Computed values

Compound, Symmetry, Method, "E_ads(N2, molecular) (MLIP energies and geometries) [eV]"
OsThSi (101) surface, Pnma, PET-MAD, -1.15
Sn2Ir3Th3Ge (011) surface, Amm2, PET-MAD, -0.32